Simulation summary

α-quartz SiO2(0001) with 9.7 F per nm², etch step (*O)SiF3 + HF(g) + NH3(g) → *OH + NH3(g) + SiF4(g) (HF breaking the last Si-O back bond, with NH3 as the proton's relay; once the site has reacted with 1 HF), 1.44 nm² cell
functional: r2SCAN+rVV10
newly formed O–H bond distance in the product state: 0.97 angstrom

non-crystalline Si2N2O with functional groups at areal densities of 1.7 nm⁻² (NH2), 3.4 nm⁻² (OH) and 3.4 nm⁻² (NH), etch step (*O)Si(OH)3 + H2O(g) + H2O(g) → *OH + H2O(g) + Si(OH)4(g) (H2O breaking the last Si-O back bond, with a second H2O as the proton's relay; once the site has reacted with 2 H2O), reacting Si initially has O nearest neighbors at 1.62, 1.62, 1.63 and 1.63 Å and loses its bond to the one at 1.62 Å, 1.18 nm² cell
functional: r2SCAN+rVV10
remark: its edge-sharing tetrahedra may be unusually reactive; one patch of a glass that a learned potential made; one site of one small amorphous model; the surface is metastable, as it has a lower form
newly formed O–H bond distance in the product state: 0.96 angstrom